{"formula": "In2GeTe6", "sg": "C2/c", "xc": "DFT-r2SCAN", "electronic permittivity by r2SCAN": 11.03}
{"formula": "Na2SO4", "sg": "Fd-3m", "xc": "DFT-r2SCAN", "electronic permittivity by r2SCAN": 2.32}